With HSE06, we obtain for Ti₃B₈O₆N₈ (P2₁, #4) a calculated smallest valence-to-conduction band separation at the same k-point of 3.09 eV.
Calculations on rhombohedral germanium(II) telluride with HSE06 yield a calculated smallest valence-to-conduction band separation at the same k-point of 0.98 eV.